Calculated properties

Formula	Symmetry	System	Theory	Remark	Result
Ru5VTa2	No. 55	neutral tantalum on the vanadium site, supercell size: 32 atoms, reference: pure elements	r²SCAN	-	E_f -0.05 eV
Mn4MoV5	No. 123	(110) surface, slab thickness = 8.1 Å	PET-OMat-S (machine-learned potential)	-	surface energy σ 2.79 J m⁻²
Ba3Sc2HfO9	P-3m1	neutral Ba vacancy (site 1 of 2), 30-atom cell	r²SCAN	-	mean outward relaxation of the nearest neighbours around the defect 0.050 Å; largest atomic shift in the host crystal 0.118 Å
PbSr2Ge2	No. 65	-	PBEsol	-	volume 28.1 Å^3/atom
δ-Al3Pd2	-	substitutional silver on the palladium site, on 1 of 18 sublattice sites	vdW-DF-cx	-	density of electronic states g(E) within roughly 0.4 eV on either side of the Fermi level 0.238 states/eV per atom
CuHfSc2	No. 123	-	r²SCAN	-	volume 20.1 Å^3/atom
Zr4C3P	R-3m	-	r2SCAN+SOC	-	density of electronic states g(E) within roughly 0.2 eV on either side of the Fermi level 0.151 states/eV per atom
Pd2In3	P-3m1	-	HISS	-	density of electronic states g(E) within roughly 0.4 eV on either side of the Fermi level 0.211 states/eV per atom
ordered AgGe0.5Si0.5S2	No. 31	(010) surface, slab thickness = 12.8 Å	PET-OMAD-S (machine-learned potential)	-	surface energy σ 0.18 J m⁻²
ZrTe2 (zirconium ditelluride)	No. 12	(010) surface, slab thickness = 7.7 Å	r2SCAN+SOC	doubtful: it includes the strain energy of another functional's geometry	surface energy σ 0.82 J m⁻²
CaMg2CdTe2Se2	I4/mmm	-	PBEsol	-	electron effective mass 0.23 m_0
Zn2Ag2Au3	No. 12	(001) surface, slab thickness = 12.6 Å	HSE06	-	workfunction 4.73 eV
FeNi5	Cmmm	(010) surface, 5.2 Å film	PBEsol	-	workfunction 4.88 eV
Al8Ir2Ge	No. 12	-	r²SCAN	-	shortest interatomic distance 2.408 Å
FeSi2 (iron disilicide)	No. 123	(101) surface, slab thickness = 11.9 Å	PBEsol	-	density of electronic states g(E) within roughly 0.2 eV on either side of the Fermi level 0.371 states/eV per atom
Nb8RuAl3C4	Imm2	-	PBEsol	-	ΔH_f -0.53 eV/atom